Computed values

At the HSE06 on r2SCAN geometries level, an O atom (bonded to 1 In, 1 Ga and 1 Zn; to 1 In, 1 Ga and 2 Zn without the defect; 3.40 Å from the defect) at an O vacancy holding one H (charge -1; as H on metal; the missing O was bonded to 1 In and 2 Ga; nearest metals In at 1.6 Å, Ga at 1.7 Å, Ga at 2.0 Å, Zn at 3.4 Å and In at 3.8 Å) in amorphous In-Ga-Zn oxide (In:Ga:Zn = 1:2:1) (remark: such values missed their lab check; a learned potential made the glass; metals trap two of the electrons, and in HSE06 such forms are almost never as stable as charge +1) shows a ¹⁷O NMR quadrupolar coupling parameter C_Q of 4.67 MHz.

At the r2SCAN level, an O atom (bonded to 1 In, 1 Ga and 2 Zn at 1.92 to 2.13 Å) in amorphous InGaZnO4 (cooled at 3 K/ps) (defect-free, quenched sample 7) (remark: such values missed their lab check; a learned potential made the glass) shows a ¹⁷O NMR quadrupolar coupling parameter C_Q of -2.18 MHz and an electric field gradient asymmetry parameter of 0.88.

At the LAK on r2SCAN geometries level, an O atom (bonded to 3 In; 2.63 Å from the defect) at an O vacancy (charge 0; the missing O was bonded to 3 In and 1 Ga; nearest metals Ga at 1.5 Å, In at 1.8 Å, In at 2.3 Å, In at 2.8 Å and In at 3.8 Å) in amorphous InGaZnO_x (In/Ga/Zn molar ratio 4/1/1) (remark: such values missed their lab check; a learned potential made the glass; the sign means little, as η is near 1) shows a ¹⁷O NMR quadrupolar coupling parameter C_Q of -4.61 MHz.

According to HSE06 on r2SCAN geometries, an O atom (bonded to 3 Ga; 3.47 Å from the defect) at an O vacancy holding one H (charge +1; as H on metal; the missing O was bonded to 3 Ga; nearest metals Ga at 2.0 Å, Ga at 2.2 Å, Ga at 2.7 Å, Ga at 3.0 Å and Ga at 3.3 Å) in amorphous oxide of In and Ga in the atomic ratio 1:5 (remark: such values missed their lab check; a learned potential made the glass; includes a lasting rearrangement of the glass) has a ¹⁷O NMR quadrupolar coupling parameter C_Q of 5.37 MHz.

At the r2SCAN level, an O atom (bonded to 3 Ga at 1.84 to 1.89 Å) in amorphous InGaZnO_x (In/Ga/Zn molar ratio 1/3/2) (defect-free, quenched sample 5) (remark: such values missed their lab check; a learned potential made the glass) shows a ¹⁷O NMR quadrupolar coupling parameter C_Q of 5.34 MHz and an electric field gradient asymmetry parameter of 0.23.

According to r2SCAN, an O atom (bonded to 3 Ga; 2.69 Å from the defect) at interstitial H (charge -1; as a hydroxyl; nearest metals Ga at 2.3 Å, Ga at 2.5 Å, Ga at 2.6 Å, Ga at 2.9 Å and Ga at 3.2 Å) in amorphous Ga2O3 (remark: such values missed their lab check; a learned potential made the glass; metals trap two of the electrons, and in HSE06 such forms are almost never as stable as charge +1; includes a lasting rearrangement of the glass) has a ¹⁷O NMR quadrupolar coupling parameter C_Q of 5.76 MHz and an electric field gradient asymmetry parameter of 0.41.

According to LAK on r2SCAN geometries, an O atom (bonded to 1 Ga and 2 Zn; 3.23 Å from the defect) at an O vacancy (charge 0; the missing O was bonded to 1 In, 1 Ga and 1 Zn; nearest metals Ga at 1.5 Å, In at 1.9 Å, Zn at 2.5 Å, Ga at 3.4 Å and Zn at 3.5 Å) in amorphous In-Ga-Zn oxide (In:Ga:Zn = 2:1:1) (remark: such values missed their lab check; a learned potential made the glass) has a ¹⁷O NMR quadrupolar coupling parameter C_Q of 4.04 MHz.

According to HSE06 on r2SCAN geometries, an O atom (bonded to 2 In and 1 Ga; 2.76 Å from the defect) at an O vacancy holding one H (charge -1; as H on metal; the missing O was bonded to 2 In and 1 Ga; nearest metals In at 1.9 Å, In at 2.1 Å, Ga at 2.9 Å, In at 3.1 Å and Ga at 3.2 Å) in amorphous In-Ga-Zn oxide (In:Ga:Zn = 4:2:3) (remark: such values missed their lab check; a learned potential made the glass; it may ionize in a larger cell; metals trap two of the electrons, and in HSE06 such forms are almost never as stable as charge +1; includes a lasting rearrangement of the glass) has a ¹⁷O NMR quadrupolar coupling parameter C_Q of 4.86 MHz.

According to HSE06 on r2SCAN geometries, an O atom (bonded to 1 In and 2 Ga; 3.01 Å from the defect) at an O vacancy (charge 0; the missing O was bonded to 1 In and 2 Ga; nearest metals Ga at 1.6 Å, Ga at 1.8 Å, In at 2.2 Å, Ga at 3.2 Å and Ga at 3.5 Å) in amorphous oxide of In and Ga in the atomic ratio 1:2 (remark: such values missed their lab check; a learned potential made the glass) has a ¹⁷O NMR quadrupolar coupling parameter C_Q of 4.28 MHz.

At the LAK on r2SCAN geometries level, an O atom (bonded to 1 In, 1 Ga and 1 Zn; 2.90 Å from the defect) at an O vacancy holding one H (charge +1; as H on metal; the missing O was bonded to 1 In and 2 Zn; nearest metals Zn at 1.8 Å, In at 2.0 Å, Zn at 3.0 Å, Zn at 3.1 Å and Ga at 3.1 Å) in amorphous InGaZnO_x (In/Ga/Zn molar ratio 1/1/4) (remark: such values missed their lab check; a learned potential made the glass) shows a ¹⁷O NMR quadrupolar coupling parameter C_Q of 4.55 MHz.

According to HSE06 on r2SCAN geometries, an O atom (bonded to 1 In and 3 Zn; 3.33 Å from the defect) at interstitial H (charge +1; as a hydroxyl; nearest metals Zn at 2.4 Å, Zn at 2.4 Å, Zn at 2.5 Å, Zn at 2.9 Å and Zn at 2.9 Å) in amorphous oxide of In and Zn in the atomic ratio 1:3 (remark: such values missed their lab check; a learned potential made the glass) has a ¹⁷O NMR quadrupolar coupling parameter C_Q of 2.44 MHz.

At the HSE06 on r2SCAN geometries level, an O atom (bonded to 2 In, 1 Ga and 1 Zn at 1.90 to 2.31 Å) in amorphous InGaZnO_x (In/Ga/Zn molar ratio 3/1/2) (defect-free, quenched sample 5) (remark: such values missed their lab check; a learned potential made the glass) shows a ¹⁷O NMR quadrupolar coupling parameter C_Q of -3.26 MHz.

According to HSE06 on r2SCAN geometries, an O atom (bonded to 2 In and 1 Ga; to 3 In and 1 Ga without the defect; 2.41 Å from the defect) at an O vacancy (charge +2; the missing O was bonded to 4 In; nearest metals In at 2.4 Å, Ga at 2.4 Å, In at 2.6 Å, In at 2.7 Å and In at 2.7 Å) in amorphous InGaZnO_x (In/Ga/Zn molar ratio 3/1/1) (remark: such values missed their lab check; a learned potential made the glass; the structure isn't a minimum in HSE06) has a ¹⁷O NMR quadrupolar coupling parameter C_Q of 1.47 MHz.

According to HSE06 on r2SCAN geometries, an O atom (bonded to 4 In; 3.38 Å from the defect) at interstitial H (charge +1; as a hydroxyl; nearest metals In at 2.6 Å, Zn at 2.6 Å, In at 2.7 Å, In at 2.9 Å and In at 3.0 Å) in amorphous oxide of In and Zn in the atomic ratio 1:1 (remark: such values missed their lab check; a learned potential made the glass; includes a lasting rearrangement of the glass) has a ¹⁷O NMR quadrupolar coupling parameter C_Q of -2.87 MHz.

According to r2SCAN, an O atom (bonded to 1 In, 2 Ga and 1 Zn at 1.87 to 2.42 Å) in amorphous InGaZnO_x (In/Ga/Zn molar ratio 1/3/6) (defect-free, quenched sample 4) (remark: such values missed their lab check; a learned potential made the glass) has a ¹⁷O NMR quadrupolar coupling parameter C_Q of 2.46 MHz and an electric field gradient asymmetry parameter of 0.45.

At the HSE06 on r2SCAN geometries level, an O atom (bonded to 4 Zn; 2.89 Å from the defect) at interstitial H (charge -1; as H on metal; nearest metals Zn at 1.6 Å, Zn at 2.7 Å, Zn at 2.8 Å, Zn at 3.0 Å and Zn at 3.2 Å) in amorphous Ga-Zn oxide (Ga:Zn = 1:5) (remark: such values missed their lab check; a learned potential made the glass; usually not the lowest form at this charge; includes a lasting rearrangement of the glass) shows a ¹⁷O NMR quadrupolar coupling parameter C_Q of 2.78 MHz.